First-principles data

LDA gives CoRu<sub>3</sub>Si<sub>4</sub> (cobalt ruthenium silicide) [#6] a net magnetic moment μ of 0.0 μB/atom.

optB86b-vdW gives VC (vanadium carbide) [#225] (in the NbC lattice) a net magnetic moment μ of 0.0 μB/atom.

HSE06 predicts that Na<sub>2</sub>LiNi<sub>3</sub>O<sub>6</sub> (sodium lithium nickel oxide) [#2] (under biaxial strain of -4.5% in the (010) plane) has a net magnetic moment μ of 0.2 μB/atom.

mBJ gives Rb<sub>2</sub>MnTe<sub>2</sub> (rubidium manganese telluride) [#72] (under biaxial strain of -2.25% in the (001) plane) a net magnetic moment μ of 1.0 μB/atom.

LAK gives HfVO4 [P-4m2] (at 3 GPa) a net magnetic moment μ of 0.2 μB/atom.

PBEsol gives CrFeCo<sub>4</sub>Ge<sub>2</sub> (chromium iron cobalt germanide) [#166] (under biaxial strain of -2% in the (0001) plane) a net magnetic moment μ of 1.2 μB/atom.

SCAN gives CrI<sub>2</sub> (chromium iodide) [#4] (+4.5% equibiaxial strain in (010), other strain components zero) a net magnetic moment μ of 0.0 μB/atom.

PW91 gives L12 Fe3Ni [Pm-3m] (on the lattice of Fe3Ga) a net magnetic moment μ of 2.0 μB/atom.

SCAN gives Pb<sub>2</sub>SbVO<sub>6</sub> [#25] a net magnetic moment μ of 0.1 μB/atom.

PBE predicts that intermetallic CoPd [#187] has a net magnetic moment μ of 1.1 μB/atom. As measured, CoPd (Fm-3m) has a saturation moment per atom of 1.16 μB (extrapolated to 0 K and infinite field, magnetic induction).

r2SCAN gives intermetallic Ru<sub>2</sub>CoNi [#47] a net magnetic moment μ of 0.6 μB/atom.

PBEsol predicts that MnS [P63/mmc] (remark: not the ground state) has a net magnetic moment μ of 1.0 μB/atom.

HSEsol gives ZrVO<sub>4</sub> (zirconium vanadium oxide) [#26] (in the TiVO<sub>4</sub> lattice) a net magnetic moment μ of 0.2 μB/atom.

WC gives LaCrGe<sub>2</sub> (lanthanum chromium germanide) [#63] (strained +2.25% in shear between [100] and [001]) a net magnetic moment μ of 0.9 μB/atom.

PBE gives fluorite TbO<sub>2</sub> [#225] a net magnetic moment μ of 2.3 μB/atom.

PBE predicts that CoPd2Au2Cu [Pm] (+2% biaxial strain in the (001) plane, other dimensions held) has a net magnetic moment μ of 0.4 μB/atom.

PBE gives YScV<sub>2</sub>O<sub>6</sub> (yttrium scandium vanadium oxide) [#164] (ferromagnetic (0001) planes stacked antiferromagnetically) a net magnetic moment μ of 0.0 μB/atom.

PBE predicts that NaFeMnO4 [Imma] has a net magnetic moment μ of 0.3 μB/atom.

rSCAN predicts that intermetallic GdPt<sub>5</sub> [#191] has a net magnetic moment μ of 1.2 μB/atom.

PBEsol predicts that intermetallic Fe<sub>3</sub>Rh [#225] has a net magnetic moment μ of 2.3 μB/atom. In the lab, Fe0.75Rh0.25 (alloy) shows a saturation moment per atom of 2.39 μB (0 K).

PBE predicts that Ni3Al [P-6m2] has a net magnetic moment μ of 0.1 μB/atom. As measured, Ni3Al (Pm-3m) has a saturation moment per atom of 0.0563 μB (magnetization measurement).

PBE+U predicts that Li2MnF6 [P42/mnm] has a net magnetic moment μ of 0.3 μB/atom.

r2SCAN predicts that Sr2RuNbO6 [P4/mmm] (+2% uniaxial strain along [001]) has a net magnetic moment μ of 0.1 μB/atom.

PBE predicts that Bh CoPt has a net magnetic moment μ of 1.1 μB/atom. Measurements on CoPt (L1_0, P4/mmm) find a saturation moment per atom of 0.95 μB (sample only partially ordered, neutron diffraction).

PBE predicts that intermetallic Mn<sub>3</sub>Co<sub>3</sub>Sn<sub>2</sub> [#115] (under biaxial strain of -0.8% in the (001) plane) has a net magnetic moment μ of 1.5 μB/atom.

LDA predicts that CrNbTe<sub>4</sub> (chromium niobium telluride) [#10] has a net magnetic moment μ of 0.4 μB/atom.

SCAN predicts that PbSrRu<sub>2</sub>O<sub>6</sub> (lead strontium ruthenium oxide) [#225] has a net magnetic moment μ of 0.4 μB/atom.

PBE gives hexagonal close-packed Ni (in the ferromagnetic phase) a net magnetic moment μ of 0.6 μB/atom. When Ni (Fm-3m) is measured, the saturation moment per atom is 0.6 μB (bulk).

PBEsol predicts that intermetallic V<sub>3</sub>PdHg<sub>8</sub> [#123] has a net magnetic moment μ of 0.8 μB/atom.

PBE+U predicts that MgNi<sub>3</sub>Si<sub>2</sub>O<sub>8</sub> [#164] has a net magnetic moment μ of 0.0 μB/atom.

rev-vdW-DF2 gives W2V2Se3Te5 [P3m1] a net magnetic moment μ of 0.1 μB/atom.

PBE gives Co<sub>2</sub>Ni<sub>2</sub>SiGe [#187] a net magnetic moment μ of 0.1 μB/atom.